Calculations on an O vacancy in the near-interface region of amorphous Al2O3 on a single WSe2 layer (1.7 Å from interface 1 on the amorphous Al2O3 side) with HISS (remark: one site in one model; shallow levels aren't counted; a lower structure may be missing) yield a stable charge state with the Fermi level at the VBM of monolayer WSe2 of 2 e and a most stable charge state for EF at the CBM of single-layer WSe2 of 0.00 e.
With HSE06+D3(BJ), we obtain for a W vacancy near the interface of amorphous HfO2 on monolayer WSe2 (3.2 Å into the monolayer WSe2 from interface 2, at a site bonded to 6 Se) (remark: one site in one model; shallow levels aren't counted; the carrier is trapped on other atoms nearby; a broken-symmetry spin state) a stable charge state with the Fermi level at the VBM of monolayer WSe2 of 0.00 e and a most stable charge state for EF at the CBM of single-layer WSe2 of -4 e.